* non-crystalline HfO2 with 6.7 surface OH groups per square nanometer, tris(cyclopentadienyl)lanthanum adsorbed on a full inhibitor layer of (dimethylamino)trimethylsilane (bound by SiMe3(NMe2) + H* → SiC3H9* + C2H7N; 2.5 per nm²), 1.19 nm² cell: transition-state theory on r²SCAN+rVV10 (remark: not checked against measurements; one patch of a glass that a learned potential made; with estimated vibrations) Arrhenius activation energy of molecular desorption (250 °C) 1.02 eV, log10 of the prefactor of molecular desorption in s⁻¹ (250 °C) 17.6, log10 of the rate constant of molecular desorption in s⁻¹ (150 °C) 5.4, log10 of the rate constant of molecular desorption in s⁻¹ (250 °C) 7.7, log10 of the rate constant of molecular desorption in s⁻¹ (350 °C) 9.3